r2SCAN+rVV10 with HSE06 band edges gives Si₃Ge(210) [P-4m2] [diamond structure (310)] covered by CaTi₂O₄(001) [Cmcm] (remark: this method failed a lab check: a barrier's change between two metals on one substrate) an E_c − E_F at the interface of 0.706 eV and an E_F − E_v at the interface of 0.119 eV.
r2SCAN+rVV10 gives a TiN(100) [Fm-3m]/Ti(10-10) [P6₃/mmc] junction a work of separation W_sep of 3.73 J/m2, a shortest nearest-neighbor distance across the interface of 2.01 angstrom and a ΔΦ (TiN relative to Ti) of -1.07 eV.